Computed values

We ran PBEsol on HSE06 geometries on an O self-interstitial in monoclinic ZrO2 (charge -1, spin 1/2, about C1 symmetry, nucleus: Zr with 7 O at 2.06 to 2.29 Å, 3.19 Å from the atom with the most spin) (remark: this charge is never the stable one; the isotropic part lacks core polarization) and found that its axial ⁹¹Zr hyperfine coupling b (A∥ = a + 2b) is 0.19 MHz.